PBEsol with the coupling to phonons gives L10 PtZn a Sommerfeld coefficient γ of 1.18 mJ/(mol K²).